| formula | symmetry | case | method | remark | result |
|---|---|---|---|---|---|
| (Al, Cl) co-doped anatase TiO$_{2}$ (2 Al_Ti + 2 Cl_O in 8 f.u.) | - | lowest-energy arrangement identified, zero stress, space group P$\bar{1}$ | r2SCAN+rVV10 | not checked against measurements | average bond length at the Al sites 1.838 angstrom; Al-site ECoN 4.1; average bond length at the Ti sites 1.910 angstrom; Ti-site ECoN 5.2 |
| decomposition of chemisorbed or physisorbed Rh(C$_{2}$H$_{5}$)(CO)$_{2}$ to surface-bound Rh(C$_{2}$H$_{4}$)(CO)$_{2}$ and H on Al/Rh-terminated RhAl(110) | - | - | rev-vdW-DF2 | the barrier may be too low, as DFT didn't follow the whole path | C–H distance in the transition state, breaking bond 1.61 angstrom; transition-state imaginary-mode wavenumber with immobile slab atoms, sign dropped 751 1/cm; net adsorbate charge at the transition state from Bader analysis -0.83 e; zero-point energy correction to the forward activation energy -0.12 eV |
| non-crystalline TiO$_{2}$ with 4.1 surface OH groups per square nanometer | - | reaction O-H* + MoO2Br2 → O-MoO2Br* + HBr, 1.46 nm² supercell, gas pressure 10 Pa | transition-state theory on HSE06-D3(BJ)//r2SCAN+rVV10 | not checked against measurements; one patch of a glass that a learned potential made | activation energy from the local Arrhenius slope for gaseous product desorption at 250 °C 0.42 eV; lg(k$_{des}$/s⁻¹) for gaseous product desorption, T = 250 °C 11.1 |
| reaction C2H2* → 2 CH* on Mo/Si-terminated tetragonal MoSi2(110) | - | - | optB88-vdW//rev-vdW-DF2 | the same calculation in rev-vdW-DF2 missed its lab check | energy barrier for the surface reaction from the adsorbed initial state 1.66 eV; transition-state energy relative to the gas-phase reactant -1.37 eV |
| non-crystalline InGaZnO$_{4}$ carrying 6.9 OH per nm² of surface | - | Hf atom (in Cl3Hf; bonded to 3 Cl, and to 2 O of the surface) of the adsorbed product of the step O-H* + HfCl4 → O-HfCl3* + HCl, at a coverage of 0.86/nm² | HSE06 ΔSCF on r2SCAN+rVV10 geometries | not checked against measurements; one small patch, and a learned potential made the glass; the surface is metastable, as it has a lower form; the product may have lower forms; less sure for a transition metal in a compound | ΔE$_{B}$(Hf 4f7/2) relative to Hf bound to 4 Cl in HfCl$_{4}$(g) -2.20 eV |
| a-Si$_{3}$N$_{4}$ with an areal density of 4.3 per nm² for NH$_{2}$ and 4.3 per nm² for NH | - | reaction [C5H7O2]* + RuCp2 → C5H5* + [C5H7O2]Ru(C5H5) (RuCp2 = bis(cyclopentadienyl)ruthenium) at a full inhibitor layer of acetylacetone (enol) (bound by Hacac + NH2* → C5H7O2* + NH3; 3.4 per nm²), 1.16 nm² supercell, gas pressure 10 Pa | transition-state theory on optB88-vdW//r2SCAN+rVV10 | not checked against measurements; from a constrained structure, not a true saddle; its edge-sharing tetrahedra may be unusually reactive; one patch of a glass that a learned potential made; the final products' energy is unknown; the slab has a lower form; with estimated vibrations | common logarithm of the net per-site reaction rate in s⁻¹ at 150 °C, competition from other reactions ignored -73.2; common logarithm of the net per-site reaction rate in s⁻¹ at 250 °C, competition from other reactions ignored -59.3; common logarithm of the net per-site reaction rate in s⁻¹ at 350 °C, competition from other reactions ignored -49.9 |
| In-Zn-O in the amorphous phase (In:Zn at. ratio 1:3) | - | Zn atom (bonded to 4 O; 2.67 Å from the defect) at interstitial H (charge -1; as H on metal; nearest metals In at 2.0 Å, In at 2.1 Å, Zn at 2.4 Å, Zn at 2.6 Å and Zn at 2.7 Å) | LAK on r2SCAN geometries | such values missed their lab check; a learned potential made the glass; usually not the lowest form at this charge | C_Q(⁶⁷Zn) 23.2 MHz |
| unsupported 12-cation-layer (001) slab cleaved from ferroelectric o-HfO$_{2}$ (Pca21) | - | polar c axis, 26 Å² surface cell with 2 H$_{2}$O adsorbed per face and 1 H⁺ moved from the P+ face to the P− face | r2SCAN+rVV10 | not checked against measurements | cation layer 1–2 spacing (numbering from the +P face) 2.514 angstrom; cation layer 2–3 spacing (numbering from the +P face) 2.506 angstrom; cation layer 3–4 spacing (numbering from the +P face) 2.515 angstrom; cation layer 4–5 spacing (numbering from the +P face) 2.516 angstrom; cation layer 5–6 spacing (numbering from the +P face) 2.517 angstrom; cation layer 6–7 spacing (numbering from the +P face) 2.518 angstrom |
| wurtzite GaN alloyed with Y at 50% of the cation sites | - | no applied stress, one SQS realization with cell contents Ga$_{24}$Y$_{24}$N$_{48}$ | DFT-r2SCAN | not checked against measurements | κ$_{⊥}$ (static, perpendicular to c, fixed strain) 13.50; clamped static relative permittivity along the c axis 17.89 |
| B$_{4}$C | Cm | Cr$_\text{i}$ | DFT-r2SCAN | - | r$_{min}$(Cr–C), charge state q = +3 2.03 angstrom; r$_{min}$(Cr–C), charge state q = +2 2.03 angstrom; r$_{min}$(Cr–B), charge state q = 0 1.86 angstrom; r$_{min}$(Cr–B), charge state q = -2 1.91 angstrom |
| InGaZnO4 (R3m) with F on 2.78% of the O sites (1.4×10²¹ cm⁻³) | - | crystal with Ga and Zn in separate layers, periodic array of neutral dopants, site beside 1 Ga and 3 Zn, at the undoped r2SCAN lattice, site symmetry m, no spin-orbit coupling | TASK on r2SCAN geometries | the same calculation in HSE06 missed its lab check; another form is close in energy, and other methods may prefer it | calculated energy gap change due to doping, between the band edges of host character -0.002 eV |
| 2H-WS2 (P63/mmc) with Cl on 2.08% of the S sites (7.7×10²⁰ cm⁻³) | - | bulk layered crystal, periodic array of neutral dopants, at the undoped r2SCAN+rVV10 lattice, no spin-orbit coupling | TASK on r2SCAN+rVV10 geometries | not checked against measurements; its carriers are neither clearly free nor bound | ΔE$_{V}$ on doping (host-core aligned) -0.031 eV; fraction of spectral weight preserved at the valence band edge 99 %; Cl character at the top of the valence band 0.2 %; VBM spin splitting (minority − majority) 0.024 eV |
| Si(CH3)(N(C(CH3)(NCH3))(CH3)) adsorbed on Co(0001) | - | - | rev-vdW-DF2 | - | minimum adsorbate–surface N–Co distance 2.01 angstrom; minimum adsorbate–surface Si–Co distance 2.20 angstrom; d$_{max}$(C-N) within the adsorbate 1.48 angstrom; C–C bond length in the adsorbate 1.50 angstrom; length of the N–Si bond in the adsorbed state 1.92 angstrom; length of the Si–C bond in the adsorbed state 1.89 angstrom |
| isolated neutral Br–Te diatomic system | - | lowest-lying state found, rV(r)/(Z_1Z_2) in atomic units | scalar-relativistic r2SCAN | not checked against measurements | screening function at r = 2.2 Å -0.000155; screening function at r = 2.4 Å -0.000230 |
| amorphous hydrogenated silicon nitride (SiN:H) with 20 atomic percent hydrogen (simulation cell Si$_{44}$N$_{62}$H$_{26}$) | - | one HF molecule, static structure, most stable location in one simulation box, center-to-nearest-atom distance in undisturbed glass: 2 Å, shortest contact: H···N 1.57 Å | r2SCAN+rVV10 | the glass is a bond-switching model; for the intact gas, which may also react with the glass | atoms-in-molecules (AIM) net molecular charge -0.09 e; molecular bond length 0.999 angstrom; max. glass-atom displacement 0.41 angstrom; distortion energy of the glass matrix 0.19 eV |
| gas-phase dissociative electron attachment e⁻ + CH3C≡CH → CH2C≡CH⁻ + H | - | parent molecule: propyne | r2SCAN-D4//ωB97X-D3(BJ) | not checked against measurements | minimum energy thermochemically required for the reaction at 0 K 2.75 eV |